Task: estimate the GW (G₀W₀@PBE) result for Rb3AsSe4 (I-43m).
Answer: calculated E_g (direct) 3.076 eV

Q: What does M06-SX give for barium aluminum niobate (Fm-3m) (+3% [111] uniaxial strain, lateral dimensions fixed)?
A: The calculated E_g (direct) is 4.926 eV.

Q: What does rVV10 give for AsFCl2 (Cm)?
A: The calculated E_g (direct) is 3.528 eV.

Task: estimate the DD-RSH-CAM result for CsRbMg2As2 (P4mm).
Answer: calculated E_g (direct) 2.006 eV

Q: What does DSH give for CaHg2Zn2S5 (R3m)?
A: The calculated E_g (direct) is 2.160 eV.

Q: What does SCAN give for Mg4ZnO5 (Immm)?
A: The calculated E_g (direct) is 4.335 eV.

Q: What does DFT-HSE06 give for InGa2Al2As5 (I-4m2)?
A: The calculated E_g (direct) is 1.418 eV.

Task: estimate the DFT-PBEsol result for MgPb4SSe4 (R3m).
Answer: calculated E_g (direct) 1.074 eV

Task: estimate the M06-SX result for InGa3PSb2As (Pmm2).
Answer: calculated E_g (direct) 0.557 eV

Task: estimate the DFT-HSE06 result for Cu2HgZrSe2Te2 (Fmm2).
Answer: calculated E_g (direct) 1.092 eV

Task: estimate the DFT-HSE06 result for CdHgZn2S4 (Amm2).
Answer: calculated E_g (direct) 1.967 eV

Q: What does DFT-HSE06 give for Li6PO5F (F-43m)?
A: The calculated E_g (direct) is 7.187 eV.

Task: estimate the DFT-HSE06 result for Ba2Nb2O7 (C2/m) (at 8 GPa).
Answer: calculated E_g (direct) 5.072 eV

Task: estimate the DFT-HSE06 result for GaIn2AlN4 (I-4).
Answer: calculated E_g (direct) 2.079 eV

Q: What does TASK give for half-Heusler NbFeBi?
A: The calculated E_g (direct) is 1.673 eV.

Task: estimate the PBEsol+SOC result for Li3SbSe4 (I-42m).
Answer: calculated E_g (direct) 1.389 eV

Task: estimate the r2SCANh result for Ga5N2P2As (Imm2).
Answer: calculated E_g (direct) 1.367 eV

Q: What does DFT-HSE06 give for HfTi2SiO8 (Cmm2) (at 1.5 GPa)?
A: The calculated E_g (direct) is 3.416 eV.

Q: What does DFT-HSE06 give for ordered In0.75Al0.25N (P-43m)?
A: The calculated E_g (direct) is 1.561 eV.

Task: estimate the HISS+SOC result for Cu2CdTiS4 (I-42m).
Answer: calculated E_g (direct) 2.372 eV

Task: estimate the GW (G₀W₀@HSE06) result for CdHg2ZnTe4 (P3m1).
Answer: calculated E_g (direct) 0.762 eV

Task: estimate the HSE03 result for NaCl-type magnesium selenide (applied [110]–[001] shear of +5.4%).
Answer: calculated E_g (direct) 3.059 eV, energy relative to the unstrained structure 8.605 meV per atom and σ_shear 2.517 GPa
In the lab, unstrained MgSe (zincblende, F-43m) shows a band gap of 4.0 eV.

Q: What does optB86b-vdW give for HgGa4P4Se (R3m) (under biaxial strain of -0.75% in the (0001) plane)?
A: The calculated E_g (direct) is 0.677 eV.

Task: estimate the DFT-r2SCAN result for AgHg2AlTe4 (I-42m).
Answer: calculated E_g (direct) 0.508 eV